| crystal | space group | case | method | remark | result |
|---|---|---|---|---|---|
| monoclinic zirconium oxide | P21/c | (Ca(Zr) + Cl(O)) complex, charge -2, spin 1/2, on the O site with 3 Zr at a mean 2.09 Å, about C1 symmetry, nucleus: Cl with 2 Zr at 2.44 to 2.47 Å, 3 O at 2.62 to 2.78 Å and 1 Ca at 2.66 Å, part of the defect, 2.47 Å from the atom with the most spin | HSE | - | ³⁵Cl quadrupole coupling constant -13.0 MHz; EFG asymmetry parameter η 0.87; net spin within the atom's Voronoi cell 0.013 electrons; atomic p spin population ρp (PAW sphere) -0.002 electrons; d contribution to the site's PAW-sphere spin magnetisation 0.003 electrons |
| 4H-SiC | P63mc | Cl on C's site next to P on Si's site, 4H polytype, charge -1, spin 1/2, on the hexagonal site of C and the quasi-cubic site of Si, about C1 symmetry, nucleus: Cl with 2 Si at 2.11 to 2.41 Å, part of the defect, 2.41 Å from the atom with the most spin | DD-PBE0 on HSE06 geometries | - | ³⁵Cl quadrupole coupling constant -24.2 MHz; net spin within the atom's Voronoi cell 0.021 electrons |
| beta-gallia | - | (C(O) + Cl(O)) complex, charge 0, spin 1/2, on the O site with 3 Ga at a mean 1.91 Å and the O site with 4 Ga at a mean 2.01 Å, about Cs symmetry, nucleus: Cl with 3 Ga at 2.21 to 2.49 Å, part of the defect, 2.92 Å from the atom with the most spin | HSE | this charge is never the stable one | ³⁵Cl quadrupole coupling constant -17.1 MHz; EFG asymmetry parameter η 0.45; net spin within the atom's Voronoi cell 0.009 electrons; atomic p spin population ρp (PAW sphere) 0.008 electrons |
| cubic yttrium(III) oxide | Ia-3 | Cl(O), charge 0, spin 1/2, about C1 symmetry, nucleus: Cl with 4 Y at 2.53 to 2.75 Å and 1 O at 2.89 Å, part of the defect, 2.64 Å from the atom with the most spin | DD-PBE0 on HSE06 geometries | - | ³⁵Cl quadrupole coupling constant -5.44 MHz; net spin within the atom's Voronoi cell 0.008 electrons |